DFT results

monoclinic HfO2 (P21/c), C on O's site, on the O site with 3 Hf neighbours at a mean 2.08 Å, net spin 1 μB at charge +1 and 0 μB at charge 0, in a metastable form at charge 0 by r²SCAN (remark: it has rearranged away from the named sites; one charge is never the lowest (negative U); such values missed their lab check) → emission FWHM at 0 K for electron capture in charge state +1 0.42 eV